Simulation summary

When an O vacancy near the interface of GeO2 on Ge(001) (1.9 Å into the amorphous GeO2 from interface 1, total charge 0, reaction: Ge-Ge + H2O → Ge-OH + H-Ge) is calculated with RPBE (remark: one path at one site in one model; may include a change elsewhere in the stack; not checked against measurements), the relative energy of the initial state (zero: separated neutral site and H2O gas molecule) is 0.36 eV and the energy of the transition state with respect to the neutral site plus free H2O is 1.93 eV.